First-principles data

Formula	Space group	Case	Method	Result
CdHgZn<sub>6</sub>S<sub>8</sub> (cadmium mercury zinc sulfide)	P3m1, No. 156	-	PET-OMAD-S (machine-learned potential)	G<sub>H</sub> 27.26 GPa; Hill Young's modulus E<sub>H</sub> 72.38 GPa; c<sub>11</sub> 105.3 GPa; c<sub>12</sub> 53.17 GPa; c<sub>13</sub> 44.70 GPa; c<sub>33</sub> 136.8 GPa
V<sub>5</sub>CrO<sub>9</sub>F<sub>3</sub>	Amm2, No. 38	-	PBE+U	a 9.003 angstrom; cell length b 6.411 angstrom; unit cell dimension c 6.928 angstrom
LaYNb<sub>2</sub>O<sub>8</sub> (lanthanum yttrium niobium oxide)	C2, No. 5	-	MACE-MPA-0+D3(BJ) (machine-learned potential)	enthalpy of formation -3.31 eV/atom
intermetallic FeCoPt<sub>2</sub>	Cmmm, No. 65	[001], [010] shear strain component = +4.5%	r²SCAN	net spin moment 1.51 Bohr magnetons per atom
ZrTi<sub>3</sub>Si<sub>8</sub> (zirconium titanium silicide)	C222, No. 21	+2% [100] uniaxial strain	PET-OMat-S (machine-learned potential)	elastic strain energy 4.013 meV/atom; uniaxial stress (+ tensile, − compressive) 4.201 GPa
Hf2SnGeO8	Immm	-2.4% biaxial strain in the (001) plane, other dimensions held	GGA-PBE	CBM effective mass 0.36 m_e
GaAlAs<sub>2</sub> (gallium aluminum arsenide)	P3m1, No. 156	P3m1 atomic arrangement with 33% mixed pairs	r²SCAN+D3(BJ)	enthalpy of formation -0.51 eV/atom
MgSnO<sub>2</sub> (magnesium tin oxide)	I4mm, No. 107	-	PBE+D3(BJ)	total (electronic + ionic) dielectric constant 9.2
Ca<sub>2</sub>MgZn<sub>3</sub>O<sub>6</sub> (calcium magnesium zinc oxide)	R3, No. 146	-	PBE+D3(BJ)	CBM effective mass 0.26 m_e
W<sub>3</sub>MoO<sub>12</sub> (tungsten molybdenum oxide)	P4, No. 75	-3% [001] uniaxial strain	GGA-PBE	average transverse strain 0.555 %
V<sub>5</sub>B<sub>2</sub>Si	I4/mcm, No. 140	-	WC	D(E) averaged from about 0.4 eV below to about 0.4 eV above E<sub>F</sub> 0.480 states/eV per atom
NbP	I41md	+1% biaxial strain in the (001) plane	GGA-PBE	lowest zone-center optical phonon frequency (negative if imaginary) 173.9 1/cm
GeSi<sub>5</sub>	P31m, No. 157	-	GGA-PBE	enthalpy of formation 0.02 eV/atom
AlB<sub>7</sub>N<sub>8</sub>	Cm, No. 8	biaxial ε<sub>∥</sub> = +1%, (001) plane	GGA-PBE	a 11.65 angstrom; cell length b 2.655 angstrom; unit cell dimension c 8.766 angstrom; mass per unit volume 3.375 g cm⁻³; ⟨d<sub>NN</sub>⟩ 1.582 angstrom; shortest Al–X distance (X in the first shell) 1.781 angstrom
La<sub>2</sub>PbHfO<sub>6</sub> (lanthanum lead hafnium oxide)	R-3, No. 148	biaxial ε<sub>∥</sub> = -1.5%, (0001) plane	GGA-PBE	a 6.113 angstrom; unit cell dimension c 15.06 angstrom; mass per unit volume 7.764 g cm⁻³; ⟨d<sub>NN</sub>⟩ 2.184 angstrom; shortest O–X distance (X in the first shell) 2.093 angstrom; first-shell O bond distance (max.) 2.093 angstrom
MgCd<sub>3</sub>S<sub>2</sub>Se<sub>2</sub>	Cm, No. 8	biaxial ε<sub>∥</sub> = -3%, (001) plane	PW91	calculated energy band gap 1.02 eV